First-principles data

Task: estimate the HSE06 result for AuTlBr2Cl2 [C2/c, monoclinic].
Answer: calculated min. direct gap 2.38 eV, bandgap calculated with spin–orbit coupling (SOC) 2.35 eV and calculated smallest direct gap including spin–orbit coupling (SOC) 2.37 eV

Q: What does r²SCAN+rVV10 give for BiAl2Sb [I-42d, tetragonal]?
A: The m_e* is 0.08 m0.

Q: What does r²SCAN give for KInTe2O6 [Pnma, orthorhombic]?
A: The V_zz(K) is 1.78 ×10²¹ V/m², the EFG asymmetry parameter η at the K site is 0.07, the magnitude of C_Q(K) is 2.59 MHz, the highest-frequency K NQR line is 1.30 MHz, the V_zz(In) is -1.73 ×10²¹ V/m² and the EFG asymmetry parameter η at the In site is 0.91.

Task: estimate the r²SCAN result for RbNdP4O12 (rubidium neodymium tetraphosphate) [C2/c, monoclinic].
Answer: conduction-band density-of-states effective mass 0.52 m0, effective conduction band density of states (300 K) 9.5e+18 cm^-3, energy separation to the next conduction band 0.36 eV, valence-band hole effective mass 11 m0, m_h* (DOS) 12 m0 and valence-band effective DOS at 300 K 1e+21 cm^-3